First-principles data

## WMo3Se2Te6 (Imm2), +2.25% shear, axes [001] and [100]
rVV10 results
average nearest-neighbor distance: 2.696 Å
smallest first-neighbour distance of tungsten: 2.751 Å
longest W bond length in the first coordination shell: 2.766 Å

## Au2Te2Se, 2D slab, keeping the Bi2Te2Se lattice
DFT-PBEsol results
average nearest-neighbor distance: 2.754 Å
distance between the outermost atomic planes: 5.289 Å
mean distance d_avg of the 6 nearest atoms from the Au site: 2.797 Å

## Mg3Hg3Se5S (Cm), +1.5% biaxial strain in the (001) plane, other dimensions held
DFT-PBE results
average nearest-neighbor distance: 2.602 Å
smallest first-neighbour distance of magnesium: 2.493 Å
longest Mg bond length in the first coordination shell: 2.655 Å

## WSSe, 2D slab, biaxially strained in plane by -0.75%
DFT-PBEsol results
average nearest-neighbor distance: 2.438 Å
distance between the outermost atomic planes: 3.261 Å
smallest first-neighbour distance of tungsten: 2.400 Å
longest W bond length in the first coordination shell: 2.515 Å

## scandium tantalate (ScTaO4) (Cmmm), -3% biaxial (100) strain at constant perpendicular cell length
DFT-PBEsol results
average nearest-neighbor distance: 1.973 Å
smallest first-neighbour distance of tantalum: 1.946 Å
longest Ta bond length in the first coordination shell: 1.975 Å

## Ru3Co6Cu5 (P3m1), uniaxial ε_[0001] = +1%, ε⊥ = 0
DFT-PBEsol results
average nearest-neighbor distance: 2.493 Å
smallest first-neighbour distance of cobalt: 2.417 Å
longest Co bond length in the first coordination shell: 2.555 Å

## TiPt (Pm-3m), keeping the TiFe lattice
DFT-PBE results
average nearest-neighbor distance: 2.555 Å
mean distance d_avg of the 8 nearest atoms from the Pt site: 2.555 Å

## hexagonal-diamond germanium, +2.4% shear, axes [11-20] and [0001]
DFT-PBE results
average nearest-neighbor distance: 2.486 Å
smallest first-neighbour distance of germanium: 2.486 Å
longest Ge bond length in the first coordination shell: 2.508 Å